First-principles data

We ran DFT-r2SCAN on a Ga atom (bonded to 5 O; to 4 O without the defect; 2.29 Å from the defect) (the higher in coupling of 2 such) at interstitial H (charge -1; as a hydroxyl; nearest metals Ga at 2.3 Å, Ga at 2.3 Å, Zn at 3.0 Å, Ga at 3.0 Å and Ga at 3.1 Å) in amorphous Ga-Zn oxide (Ga:Zn = 5:1) (remark: such values missed their lab check; a learned potential made the glass; the structure isn't a minimum in HSE06; metals trap two of the electrons) and found that its ⁷¹Ga NMR quadrupolar coupling parameter C_Q is 19.1 MHz and its EFG tensor asymmetry is 0.52.

When a primary Si recoil in Si₂N₂O (sinoite, lattice a > b > c, PKA coordinated by 3 N + 1 O, 200 atoms, T = 0 K, launched ≈3° off [010], 31° off the direction to a bonded neighbour, its line missing the N atom 1.5 Å ahead by 0.9 Å) is calculated with r2SCAN molecular dynamics, the peak kinetic energy of the most energetic secondary recoil for a primary recoil of 11.9 eV is 2.9 eV, the peak kinetic energy of the most energetic secondary recoil for a primary recoil of 17.2 eV is 4.3 eV, the peak kinetic energy of the most energetic secondary recoil for a primary recoil of 20.6 eV is 5.1 eV, the peak kinetic energy of the most energetic secondary recoil for a primary recoil of 24.8 eV is 6.2 eV, the peak kinetic energy of the most energetic secondary recoil for a primary recoil of 29.7 eV is 7.3 eV and the peak kinetic energy of the most energetic secondary recoil for a primary recoil of 35.7 eV is 8.5 eV.

We ran DD-PBE0 on HSE06 geometries on a substitutional Pt impurity at the Si site in 4H-SiC (P6₃mc, hexagonal) (4H polytype, charge +1, spin 1/2, on the hexagonal site of Si, about Cs symmetry, nucleus: C with 4 Si at 1.88 to 1.89 Å, 4.79 Å from the atom with the most spin) and found that its ¹³C isotropic hyperfine parameter a_iso is 10.6 MHz, its axial component b of the carbon-13 hyperfine tensor (A∥ = a + 2b) is 2.34 MHz and its site spin magnetisation (Voronoi-cell integration) is 0.022 electrons.

We ran LAK on r2SCAN geometries on an O atom (bonded to 2 Ga and 1 Zn; 2.86 Å from the defect) at an O vacancy with one H 3.2 Å away (charge -1; as H on metal; the missing O was bonded to 1 In, 1 Ga and 2 Zn; the metals nearest to the vacant site are Ga at 1.5 Å, In at 1.9 Å, Zn at 2.2 Å, In at 3.0 Å and In at 3.6 Å) in amorphous phase of In-Ga-Zn-O with 2:1:2 cation stoichiometry (remark: such values missed their lab check; a learned potential made the glass; metals trap two of the electrons, and in HSE06 such forms are almost never as stable as charge +1) and found that its ¹⁷O NMR quadrupolar coupling parameter C_Q is 4.95 MHz.

We ran DFT-HSE06 on a substitutional Pt impurity at the Zr site in m-ZrO₂ (total spin moment of 1 μB in the -1 charge state and 0 μB in the -2 charge state, with a metastable structure in the -2 charge state) (remark: one charge is never the lowest (negative U)) and found that its charge-state transition level (-/2-) referenced to the VBM is 3.78 eV and its charge-state transition level (-/2-) under the CBM is 1.51 eV.

We ran HSE06 on r2SCAN+rVV10 geometries on a slab model of the orthorhombic Pca21 Hf₀.₅Zr₀.₅O₂ (101) surface (free-standing, 8 cation layers) (polarization along c, alternating Hf and Zr planes, 3 O replaced by NH per 37 Å² cell on each surface) (remark: not checked against measurements; it may have no barrier to the lower form; sensitive to the arrangement of H; only metastable; the k-mesh can miss a band edge) and found that its ionization potential (IP) on the positive-polarization side is 4.19 eV, its depth of the conduction band minimum below the vacuum level of the positive polar face is 0.87 eV and its calculated E_gap (counting any surface states) is 3.32 eV.

We ran optB88-vdW//rev-vdW-DF2 on HCOOH* → CHOH* + O* on Ir(111) precovered with 2.9 PF₃/nm² (1.03 nm² of surface per periodic cell) (remark: the same calculation in rev-vdW-DF2 missed its lab check on clean surfaces' barriers; any barrier to entering the layer is left out) and found that its apparent activation energy relative to the gas-phase reactant is 0.18 eV.

We ran DFT-r2SCAN on Ar at a vacancy trap on the Co sublattice of CoSi₂ (Fm-3m, cubic) (Ar adjacent to 8 Si) (remark: not checked against measurements) and found that its ZPE-uncorrected E_bind(Ar_i–vacancy) with attraction taken as positive is 1.68 eV and its ZPE-corrected binding energy of interstitial argon to the vacancy (positive for attraction) is 1.68 eV.

We ran rev-vdW-DF2 on an ordered monolayer of the alcohol C12H26O (R-OH → RO* + ½ H2, R = dodecyl) on bare Rh(111) (4.6 molecules per nm², 2 per cell) (remark: not checked against measurements) and found that its reaction energy per molecule relative to the uncoated surface and gas-phase molecules (negative = favorable) is -1.25 eV, its reaction energy per unit area relative to the uncoated surface and gas-phase molecules (negative = favorable) is -5.7 eV/nm² and its surface work function prior to functionalisation is 5.46 eV.

We ran r2SCAN+rVV10 on Mg_4/NiSi(010), bare surface, Pnma with b < a and b < c (remark: the thin slab distorts; the surface is metastable, as it has a lower form; this method missed its lab check; reactions weren't searched for, so a lower one may exist) and found that its ΔE (surface-bond-breaking vs lowest-energy intact configuration) is 0.03 eV.

When a substitutional Si impurity at the Hf site next to a substitutional Ta impurity at the Hf site in ferroelectric orthorhombic HfO₂ (charge -2, spin 1/2, about C1 symmetry, nucleus: Hf with 7 O at 2.03 to 2.25 Å, 3.48 Å from the atom with the most spin) is calculated with DFT-HSE06 (remark: hardly checked against measurements for such a metal; the electron may be partly the host's own; the isotropic part lacks core polarization), the smallest-magnitude principal value of the ¹⁷⁷Hf hyperfine tensor is 10.8 MHz, the ¹⁷⁷Hf principal hyperfine coupling constant (middle by magnitude) is 11.4 MHz and the principal component of A(¹⁷⁷Hf) with the largest absolute value is 12.2 MHz.

We ran B2GP-PLYP-D3(BJ)//ωB97X-D3(BJ) on electron-impact dissociative attachment of NbCl₅(C₂H₄) gas forming NbCl₄(C₂H₄) and Cl⁻ (remark: not checked against measurements) and found that its thermodynamic threshold (T = 0 K) is -0.54 eV.

When the protonolysis reaction IrCl₃ + (CH₃)₂NNH₂ → Ir(CH₃N(CH₃)NH)Cl₂ + HCl in the gas phase is calculated with ωB97X-D3(BJ), the entropy change of the reaction at 298 K and 1 bar is -50.2 J/(mol K) and the ZPE contribution to the enthalpy of reaction is -7.7 kJ mol⁻¹.

We ran HSE06 ΔSCF on a Zr atom (bonded to 1 H at 1.88 Å and 8 O at 2.11 to 2.62 Å; bonded to the added H; 4.0 Å into the orthorhombic Hf0.5Zr0.5O2 from the interface) at interstitial H (charge -1; 4.2 Å into the orthorhombic Hf0.5Zr0.5O2 from the interface) in a stack of orthorhombic Hf₀.₅Zr₀.₅O₂(100)/amorphous SiO₂ stack (remark: atoms' shifts narrowly missed their lab check; one small model of the interface; the alloy is an ordered stand-in) and found that its XPS binding-energy shift of Zr 3d from the same atom's defect-free value is -0.61 eV.

We ran PBEsol ΔSCF on r2SCAN+rVV10 geometries on a surface Pt atom (bonded to 9 Pt, and to C of the adsorbate; 0.1 Å above the adsorbate-free surface's top heavy atom) beside intact adsorbed hexafluoroacetylacetone (enol) on clean (111) surface of platinum (adsorbate coverage of 0.94 per nm²) (remark: its lab check passed, but had no case like this) and found that its Pt 4f7/2 core-level binding energy relative to E_F (calibrated against one experimental peak) is 71.34 eV and its Pt 4f7/2 binding energy shift relative to the substrate peak is 0.27 eV.

We ran r2SCAN on r2SCAN+rVV10 geometries on a C atom (in C8H22N2Si; bonded to N and 3 C; C-N 1.48 Å, C-C 1.53 Å) of reacted SiH2(NHtBu)2 (turned into C8H23N2Si (with H from the slab, on Ru)) on Ru(0001) with 1 ML of H in fcc sites (adsorbate coverage of 0.63 per nm²) (remark: other products may be lower; the hole is probably overscreened in this small cell; a charge-transfer final state, so the main line may lie higher) and found that its Bader charge on C in the core-hole state, including the charge of the hole is -0.67 e and its gain in QTAIM electron population of the adsorbate due to the core hole (exaggerates the charge transfer) is 0.42.